According to GGA-PBE, Li5BrCl4 [I4/m] has a ρ_calc of 2.38 g/cm³ and a cohesive energy per atom of 3.30 eV atom⁻¹.
According to r²SCAN, the lithium scandium titanium oxide LiScTiO4 [Ima2] has a calculated min. direct gap of 3.24 eV.
According to r²SCAN, Ti2Cd4O [P-3m1] has a formation energy from the elements of -0.80 eV atom⁻¹.
At the HSE level, TcNbPbNaO6 [Cm] shows a magnetic moment per atom of 0.00 Bohr magnetons per atom.